## CsScH2P2O8 (space group P21/c), +4.5% uniaxial strain along [100], other dimensions held
r²SCAN+D3(BJ) results
remark: without LO-TO splitting
highest zone-center phonon: 3648 cm⁻¹

## Bi4S2TeSeCl4 (space group Cm)
GLLB-SC results
hole mass (harmonic mean over directions): 1.775 m_e

## NaPdSb (space group P63/mmc)
DFT-PBEsol results
formation energy: -0.4 eV per atom

## Al2B2P3Sb (space group R3m, #160)
DFT-r2SCAN results
formation energy: -0.2 eV per atom

## InAl3P3N (space group Pmm2, #25)
PET-MAD-S 1.6 (machine-learned potential) results
formation energy: -0.6 eV per atom

## BaRhBiO6 (space group P312, #149)
AM05 results
largest spin moment on one atom: 1.002 μB

## strontium tungstate (space group P2/c, #13), +3% uniaxial deformation along [001]
DFT-r2SCAN results
remark: doubtful
electron effective mass: 2.72 electron masses

## NbCoSe2 (space group P-4m2), +2.4% biaxial strain in the (001) plane
rVV10 results
magnetic moment: 0.1 μB per atom

## TaNb3W2Mo6 (space group Immm), at 12 GPa
DFT-r2SCAN results
density of states within about 0.4 eV of the Fermi level: 0.464 states/eV per atom

## Cu2InGaTe4 (space group Fmm2, #42)
PET-OMat-S (machine-learned potential) results
volume: 30 Å³ per atom

## Ru3CuAl6 (space group P3m1, #156)
MACE-MPA-0 (machine-learned potential) results
remark: without LO-TO splitting
highest zone-center phonon: 355 cm⁻¹

## Mg2SnTe3 (space group P-3m1, #164)
DFT-PBEsol results
density of states within about 0.2 eV of the Fermi level: 0.045 states/eV per atom
shear modulus (Hill average): 26.99 GPa
Young's modulus (Hill average): 68.31 GPa
elastic constant C11: 81.65 GPa
elastic constant C12: 28.88 GPa
elastic constant C13: 34.36 GPa